Task: estimate the HSE06 result for Ir2 Ta1 V1 (I-4m2) (at the lattice parameters of TaCoIr2).
Answer: computed band gap 0.00 eV